{"formula": "B4 magnesium sulphide", "case": "neutral oxygen at an interstitial site, biaxially strained by +1.6% in the (0001) plane, supercell of 36 atoms, sulfur-rich", "xc": "MACE-MPA-0 (machine-learned potential)", "defect formation enthalpy ΔHf [eV]": -0.7}